First-principles data

crystal & symmetry & system & theory & D(E) averaged from about 0.4 eV below to about 0.4 eV above E$_{F}$ [states/eV per atom] \\
\hline
Mo$_{10}$Ta & C2/m & - & DFT (r2SCAN) & 0.539 \\
Al$_{3}$TiZr$_{2}$ & P6$_{3}$/mmc & neutral antisite zirconium on the titanium sublattice, simulation box of 36 atoms & r2SCAN+SOC & 0.846 \\
Al$_{2}$NiRhLa & Cmme & substitutional iridium on the rhodium site, 1/6 substitution & DFT (PBEsol) & 0.653 \\
Pd2Ni2GeSi & P4mm & - & DFT-LDA & 0.207 \\